Simulation summary

When baddeleyite (ZrO2) is calculated with r2SCAN, the energy given off in reacting with ice is 0.00 eV per molecule.

When Ti2Th3N6 [I4/mmm, tetragonal] is calculated with r2SCAN, the net magnetic moment is 0.00 μB per atom.

When ε-TiH2 is calculated with PBEsol, the resistivity at 300 K of a square wire 8 nm wide is 37.5 μΩ cm and the product of density and phonon-limited resistivity at 300 K is 87.6 μΩ cm g/cm³.

When Ru3NbY2 [P6_3/mmc, hexagonal] is calculated with linear response in PBEsol, the electron-phonon coupling λ is 1.02.